[LDA] monoclinic (P21/c) HfO2 with Al on 12.5% of the cation sites, Ti on 6.25% of the cation sites and compensating vacancies on 3.12% of the O sites, stress-free, one quasi-random Hf26Al4Ti2O62 cell (remark: not checked against measurements): calculated VBM–CBM gap (counting any defect levels) = 2.9 eV
[r2SCAN+rVV10] monoclinic (P21/c) Hf0.5Zr0.5O2 with Y on 12.5% of the cation sites and compensating vacancies on 3.12% of the O sites, stress-free, one quasi-random Hf14Zr14Y4O62 cell: ECN(Y) = 6.6, mean bond distance of Y to its bonded neighbours = 2.275 Å, ECN(Hf) = 6.5, mean bond distance of Hf to its bonded neighbours = 2.119 Å, ECN(Zr) = 6.6, mean bond distance of Zr to its bonded neighbours = 2.137 Å
[optB88-vdW//rev-vdW-DF2] dissociation of Al(N(CH3)2)F* into AlF* and N(CH3)2* on Al/Ni-terminated NiAl(110) (remark: this method puts whole depositions too far uphill): ΔEr (each adsorbed species calculated separately) = 0.88 eV
[PBEsol ΔSCF on r2SCAN geometries] monoclinic HfO2 in P21/c, S on O's site, charge +2, on the O site with 3 Hf at 2.04 to 2.14 Å, atom: Hf with 6 O at 2.02 to 2.27 Å and 1 S at 2.49 Å, 2.3 Å from the defect (remark: such values missed their lab check, which had only other elements; the frozen core may make Hf's shifts 10 to 20% too large): Hf 4f XPS chemical shift relative to the defect-free host = 0.37 eV
[r2SCAN-D4//PBE0-D3(BJ)] the gas-phase reaction GeMe(OMe)3 → GeMe(OMe)2 + OMe (remark: not checked against measurements): reaction enthalpy for bond cleavage at 298 K = 354.0 kJ/mol
[LAK + Boltzmann transport with a constant relaxation time] ScNiP in Pnma, after r2SCAN structural relaxation, unit cell with b < a < c (remark: the same calculation in r2SCAN missed its lab check on Hall coefficients for a constant mean free path; its Fermi surface is small, so slight doping could change this greatly; the mean Hall coefficient's sign depends on the scattering that is assumed; so anisotropic that a polycrystal's value can lie far from the mean): 295 K ordinary Hall coeff. (low field, B along a, − for electrons, + for holes) = -413 ×10⁻¹⁰ m³/C, initial slope dρ_H/dB of the ordinary Hall resistivity for B ∥ b at 295 K (negative if electron-like) = 150 ×10⁻¹⁰ m³/C, weak-field ordinary Hall constant at 295 K for a c-axis field (positive if hole-like) = 447 ×10⁻¹⁰ m³/C, orientationally averaged weak-field ordinary Hall coefficient at 295 K = 61.2 ×10⁻¹⁰ m³/C
[PBEsol] the Σ53 (6-41)[11-2] symmetric tilt grain boundary in rock-salt TiN (remark: not checked against measurements): work of separation, W_sep = 3.17 J/m2
[rev-vdW-DF2//r2SCAN+rVV10] InN(0001)-2×2, N adatom structure, H-covered, reaction H* + H* → H2(g) (recombinative desorption) at an adatom and the nearest rest atom (N-H and In-H), surface cell area 1.30 nm² (remark: not checked against measurements; a structure isn't fully relaxed): E_rxn to fully separated products = 2.34 eV, energy needed to release the adsorbed product into the gas phase = 0.10 eV
[RPBE] Sn solute atom at the [1-10]-axis Σ11 symmetric tilt CSL boundary on the (113) plane of fcc Rh, one segregated atom for every 0.84 nm² of boundary (remark: only its sign in r2SCAN was checked against measurements): Rice-Wang change in work of separation per solute atom, solute left in its as-cleaved position (negative if embrittling) = -1.20 eV
[PBEsol + non-self-consistent spin-orbit coupling on rescaled r2SCAN geometries] MoSi2 in I4/mmm, freestanding [001]-oriented nanowire, 0.77 nm in diameter,, 27 atoms per unit cell, composition Mo9Si18, T = 300 K, transport along the wire axis (remark: not checked against measurements): ballistic Landauer conductance = 6.00 G₀, G_ballistic/A = 1.01 ×10¹⁵ S/m², ballistic conductance per area normalized to the bulk value = 7.21, σ/σ_bulk in the constant relaxation time approximation with τ = τ_bulk = 5.23
[LDA] polar orthorhombic HfO2 (space group 29) with cation-site In at 6.25% and compensating O vacancies on 1.56% of the O sublattice, ε_biax = +2%, (111) film, one Hf30In2O63 SQS, monodomain, axes: 1 long, 3 along P (P = 0 in fluorite) (remark: not checked against measurements): elastic tensor component C11 = 347 GPa, elastic tensor component C22 = 386 GPa, elastic tensor component C33 = 386 GPa, elastic tensor component C23 = 126 GPa, elastic tensor component C13 = 106 GPa, elastic tensor component C12 = 133 GPa
[a collision-limit estimate on r2SCAN-D4//PBE0-D3(BJ)] gas-phase reaction AuMe3(SMe2) → AuMe3 + Me2S (remark: not checked against measurements): maximum possible log10 k∞ at 200 °C, k∞ in s⁻¹ = 5.6, maximum possible log10 k∞ at 300 °C, k∞ in s⁻¹ = 7.8, maximum possible log10 k∞ at 400 °C, k∞ in s⁻¹ = 9.4
[HSE06 on r2SCAN geometries] amorphous InGaZnO_x (In/Ga/Zn molar ratio 1/3/6), O atom (bonded to 3 Ga and 1 Zn; 2.90 Å from the defect) at an O vacancy (charge +2; the missing O was bonded to 1 Ga and 3 Zn; nearest metals Zn at 1.9 Å, Zn at 2.4 Å, Ga at 2.8 Å, Zn at 3.0 Å and Zn at 3.1 Å) (remark: such values missed their lab check; a learned potential made the glass): ¹⁷O quadrupole coupling constant (C_Q) = 2.01 MHz
[rev-vdW-DF2//r2SCAN+rVV10] (2×1) oxygen-covered Mo(110) surface (½ ML in threefold sites), reaction Hf(NMe2)4 → C8H23HfN4* + H* (by C-H scission, with the H going to the surface's O; Hf(NMe2)4 = tetrakis(dimethylamido)hafnium), 1.12 nm² surface unit cell (remark: not checked against measurements; other bonds change too): energy change of reaction from isolated reactants to adsorbed products = -1.94 eV
[PBE0-D3(BJ)//ωB97X-D3(BJ)] gas-phase dissociative ionization e⁻ + SnCl2(NHMe2) → SnCl2⁺ + HNMe2 + 2 e⁻ (remark: not checked against measurements): thermochemical threshold at 0 K = 11.01 eV
[LAK on r2SCAN geometries] gallium zinc oxide (amorphous, 1 Ga per 5 Zn), O atom (bonded to 4 Zn; 3.08 Å from the defect) at interstitial H (charge -1; as H on metal; nearest metals Zn at 1.6 Å, Zn at 1.8 Å, Zn at 1.9 Å, Zn at 3.3 Å and Zn at 3.4 Å) (remark: such values missed their lab check; a learned potential made the glass; usually not the lowest form at this charge): ¹⁷O quadrupole coupling constant (C_Q) = 1.43 MHz
[B2GP-PLYP-D3(BJ)//ωB97X-D3(BJ)] gas-phase dissociative ionization e⁻ + LaCl2(SMe) → LaCl(SMe)⁺ + Cl + 2 e⁻ (remark: not checked against measurements): thermochemical threshold at 0 K = 10.81 eV
[scalar-relativistic MP2] an isolated pair of neutral Ba and Pb atoms, lowest electronic state found, classical scattering by the repulsive part of the potential, by centre-of-mass energy (remark: not checked against measurements; less sure, as one determinant describes the pair poorly): σMT(E = 1000 eV) = 2.40 Å², σMT(E = 3000 eV) = 1.33 Å²
[PBEsol ΔSCF on r2SCAN+rVV10 geometries] Ir(111) surface with a 1/4 ML (2×2) oxygen overlayer in fcc hollow sites, F atom (bonded to W, and to Ir of the surface; one of 2 alike) of intact adsorbed WF6, adsorbate coverage of 0.98 per nm² (remark: not checked against measurements; partly dissociated, with a bond stretched by over 18%; a bond of the surface opens): F 1s binding energy shift relative to F bonded to W in gas-phase WF6 (work function of the adsorbate-free surface added) = -4.36 eV
[PBEsol on HSE06 geometries] SiO2/Si3N4 stack, N vacancy (charge 0; spin moment 1 μB; 5.8 Å into the amorphous Si3N4 from the interface; nearest its centre are Si at 1.7 Å, Si at 1.8 Å and N at 2.5 Å) in a stack (remark: atoms' shifts narrowly missed their lab check; one small model of the interface; atoms move off their sites): initial-state contribution to the defect-induced N 1s binding-energy shift of an atom 2.9 Å from the defect's center = 0.04 eV, initial-state contribution to the defect-induced Si 2p binding-energy shift of an atom 3.0 Å from the defect's center = -0.12 eV, initial-state contribution to the defect-induced N 1s binding-energy shift of an atom 3.0 Å from the defect's center = -0.06 eV, initial-state contribution to the defect-induced N 1s binding-energy shift of an atom 3.1 Å from the defect's center = -0.15 eV, initial-state contribution to the defect-induced Si 2p binding-energy shift of an atom 3.2 Å from the defect's center = -0.12 eV, defect-induced ΔEB(N 1s) (initial state, averaged over 2 atoms 3.3 Å from the defect center, lower of 2 distinct values there) = -0.25 eV
[ωB97M-V//ωB97X-D3(BJ)] gaseous AlCl(NHtBu), name: (tert-butylamido)chloroaluminium: change in cation energy upon geometry optimization from the neutral structure (cation rearranges) = -1.39 eV, anion energy change on optimisation from the neutral molecule's geometry = -0.49 eV
[harmonic free energies on RPBE//rev-vdW-DF2] an adlayer of atomic O on Ru(0001), 1.02 nm² cell (remark: rough, and ignores reactions): equilibrium adsorbate coverage at 300 °C, p(O2) = 10 Pa = 13.8 per nm², equilibrium adsorbate coverage at 400 °C, p(O2) = 10 Pa = 13.8 per nm²
[r2SCAN ΔSCF on r2SCAN+rVV10 geometries] amorphous Si3N4 with 4.3 NH2 and 4.3 NH per nm², C atom (bonded to 2 H, C and Ga; one of 3 alike) of intact adsorbed GaEt3, coverage 0.86 per nm² (remark: not checked against measurements; one small patch, and a learned potential made the glass; the surface is metastable, as it has a lower form): core-level C 1s binding-energy shift (relative to C bonded to 2 H, C and Ga in gaseous GaEt3) = -2.15 eV, initial-state part of the C 1s shift (relative to C bonded to 2 H, C and Ga in gaseous GaEt3) = -1.03 eV, final-state (screening) part of the C 1s shift (relative to C bonded to 2 H, C and Ga in gaseous GaEt3) = -1.12 eV
[PBEsol] anatase TiO2 with 1 Zn for Ti and 2 Ta for Ti in 8 formula units, lowest arrangement found, stress-free, space group Cm, the ideal anatase cell's axes a ≤ b (remark: not checked against measurements; includes local shifts around the defects): mean Ti polar displacement along the a axis = 0.000 Å, average b-axis polar displacement of titanium atoms = 0.014 Å, mean Ti polar displacement along the c axis = 0.023 Å
[a collision-limit estimate on PBE0-D3(BJ)] gas-phase reaction MgMeCl → MgCl + Me (remark: not checked against measurements): maximum possible log10 k∞ at 200 °C, k∞ in s⁻¹ = -10.7, maximum possible log10 k∞ at 300 °C, k∞ in s⁻¹ = -5.8, maximum possible log10 k∞ at 400 °C, k∞ in s⁻¹ = -2.3
[ωB97M-V//r2SCAN+rVV10] (01-12) GaF3 at the fivefold site, reaction Ga* + 3 F* + 3 HCl(g) → Ga vacancy + GaCl3(g) + 3 HF(g) at a top Ga atom (originally bonded to 5 F), surface unit cell of 2.01 nm² (remark: r2SCAN+rVV10 missed its lab check on which materials etch): net reaction energy per atom removed = 3.36 eV
[ωB97M-V//ωB97X-D3(BJ)] gaseous P(tBu), name: (tert-butyl)phosphorus: P 3p character of the excess-electron orbital in the relaxed anion = 93 %, RMS orbital radius of the additional electron in the relaxed negative ion = 1.8 Å
[ωB97X-D3(BJ)] gaseous HfCl(NH2), name: amidochlorohafnium: ZPVE = 0.677 eV, lowest vibrational frequency in the harmonic approximation = 84 cm⁻¹, largest harmonic wavenumber = 3655 cm⁻¹
[r2SCAN+rVV10] SiH2Cl2 on clean Si0.5Ge0.5(100)-p(2×2) with buckled dimers, undissociated, 0.82 molecules/nm² (remark: one random arrangement of the alloy; at best metastable, as a reacted form is lower in r2SCAN+rVV10): surface deformation energy = 0.03 eV, adsorbate distortion energy = 0.02 eV, interaction energy between the distorted adsorbate and distorted surface = -0.50 eV, nonlocal correlation contribution to the adsorption energy (dispersion) = -0.25 eV, change in zero-point energy upon adsorption = 0.01 eV, harmonic wavenumber of the highest-frequency adsorbate mode = 2294 cm⁻¹
[PBEsol] 180° (010) wall between ferroelectric domains of Pca21 orthorhombic ZrO2, model with retained tetragonal pattern and half-cell polar-layer offset, +2% biaxial strain perpendicular to the polarization axis (remark: not checked against measurements): σDW = 216.3 mJ/m², domain-wall migration barrier for a one-step shift of the whole wall, with O staying in its cation tetrahedron = 36.2 mJ/m², polarization change across the domain wall, O staying in its cation tetrahedron = 93.1 μC/cm2
[r²SCAN] amorphous InGaZnO_x (In/Ga/Zn molar ratio 3/2/1), O atom (bonded to 2 In and 1 Ga; 3.22 Å from the defect) at interstitial H (charge -1; as a hydroxyl; nearest metals In at 2.6 Å, In at 2.7 Å, In at 2.9 Å, In at 2.9 Å and Ga at 3.2 Å) (remark: such values missed their lab check; a learned potential made the glass; it may ionize in a larger cell; metals trap two of the electrons, and in HSE06 such forms are almost never as stable as charge +1): ¹⁷O quadrupole coupling constant (C_Q) = 5.76 MHz, η (EFG) = 0.51
[LDA] Zn-Zr co-doped wurtzite GaN with 16.7% Zn and 16.7% Zr on the cation sites, (0001) film, biaxial strain ε = -2%, one Ga32Zn8Zr8N48 quasirandom cell, no domain walls (remark: not checked against measurements): elastic tensor component C11 = 311 GPa, elastic tensor component C12 = 159 GPa, elastic tensor component C13 = 129 GPa, elastic tensor component C33 = 310 GPa, elastic tensor component C44 = 66 GPa